{"compound": "hydroxylated monoclinic HfO2(-111) surface (2.3 terminal OH/nm², 2.3 bridging OH/nm²)", "system": "O atom (bonded to C and Hf, and to Hf of the surface; one of 2 alike) of intact adsorbed Hf(OtBu)4, coverage 0.57 per nm²", "method": "HSE06 ΔSCF on r2SCAN+rVV10 geometries", "remark": "not checked against measurements", "core-level O 1s binding-energy shift (relative to O bonded to C and Hf in gaseous Hf(OtBu)4) [eV]": -0.18}
{"compound": "a-Al2O3/β-Ga2O3(-201)", "system": "O atom (bonded to 2 Al at 1.76 to 1.78 Å and 1 Ga at 2.22 Å; 4.6 Å from the defect's centre; 1.0 Å into the amorphous Al2O3 from the interface) at an O vacancy (charge 0; 0.8 Å into the β-Ga2O3 from the interface) in a stack", "method": "PBEsol ΔSCF on HSE06 geometries", "remark": "atoms' shifts narrowly missed their lab check; one small model of the interface; the glass has partly ordered; includes this model's interface dipole", "core-level O 1s binding-energy shift (relative to the mean line inside the β-Ga2O3 without the defect) [eV]": -0.18, "initial-state part of the O 1s shift (relative to the mean line inside the β-Ga2O3 without the defect) [eV]": -0.73, "final-state (screening) part of the O 1s shift (relative to the mean line inside the β-Ga2O3 without the defect) [eV]": 0.55}
{"compound": "amorphous In-Ga-Zn-O (In:Ga:Zn = 2:1:3)", "system": "O atom (neighbours Zn at 1.96 Å (which has 4 O), Ga at 1.99 Å (5 O), Zn at 2.03 Å (4 O), Zn at 2.06 Å (4 O); 3.7 Å from the defect) at interstitial H (charge -1; as H on metal; nearest metals Zn at 1.7 Å, Zn at 1.7 Å, Zn at 2.6 Å, Zn at 2.7 Å and Zn at 3.0 Å)", "method": "HSE06 ΔSCF on r2SCAN geometries", "remark": "not checked against measurements; a learned potential made the glass; usually not the lowest form at this charge; includes a lasting rearrangement of the glass; without the cell's charged background, about 0.2 eV higher per unit of positive charge", "core-level O 1s binding-energy shift (relative to its element's mean in the defect-free film) [eV]": -0.11}
{"compound": "pristine Cu2O (111) facet", "system": "O atom (in C2F3O2; bonded to C; accepting an H bond from O) of reacted CF3COOH (split into C2F3O2 (on Cu) and H (on O)), coverage 0.81 per nm²", "method": "PBEsol ΔSCF on r2SCAN+rVV10 geometries", "remark": "not checked against measurements; another termination may be more stable; the surface is metastable, as it has a lower form; includes a rearrangement of the slab; other products may be lower; less sure, as electrons probably drifted into a level that the hole pulls down", "core-level O 1s binding-energy shift (relative to O bonded to C in gaseous CF3COOH) [eV]": -2.40}